Computed values

monoclinic SrGe2Br5Cl (Cm) by LDA (remark: doubtful: it includes the strain energy of another functional's geometry) => ΔE_mix vs. C2/m SrGe2Br6 and C2/m SrGe2Cl6 5.419 meV/atom